Computed values

When TiNCl2 on N/Ti-terminated TiN(100) is calculated with RPBE//rev-vdW-DF2 (remark: the same calculation in rev-vdW-DF2 missed its lab check), the reaction energy to form it from solid titanium and gaseous HCl, NH3 and H2 is -3.44 eV.
When the aqueous reaction H2O + H12Si6 (SMILES [SiH2]1[SiH2][SiH2][SiH2][SiH2][SiH2]1) → SiH2(OH)(SiH2SiH2SiH2SiH2SiH3) (undissociated molecules at 1 mol/L in pure water, no explicit solvent) is calculated with LC-ωPBE-D3(BJ)/SMD//B3LYP-D4 (remark: checked against only a few measurements), the change in Gibbs energy on reaction at 25 °C is -28.7 kJ/mol.
When an O atom (bonded to 1 In, 1 Ga and 2 Zn; 3.38 Å from the defect) at an O vacancy (charge 0; the missing O was bonded to 2 In and 1 Ga; nearest metals Ga at 1.6 Å, In at 1.9 Å, In at 2.6 Å, Zn at 2.7 Å and Zn at 2.9 Å) in amorphous phase of In-Ga-Zn-O with 2:1:1 cation stoichiometry is calculated with DFT-r2SCAN (remark: such values missed their lab check; a learned potential made the glass), the ¹⁷O quadrupolar coupling constant C_Q is -3.89 MHz and the EFG tensor asymmetry is 0.36.
We ran DFT-r2SCAN on Nb in solid solution in scandium trialuminide (space group #221) (rich limits set by the pure elements or spontaneous vacancies, ignoring other compounds) (remark: this method missed its lab check; this route is in doubt) and found that its Q (V_Al mechanism, equilibrium, Al-rich, from the most stable site) is 5.09 eV and its equilibrium Ea for Al-vacancy-assisted diffusion from the ground-state site, Sc-rich is 2.11 eV.